{"formula": "Cd2ZnO3 (cadmium zinc oxide)", "sg": "No. 44", "xc": "HSE", "computed energy gap [eV]": 1.26}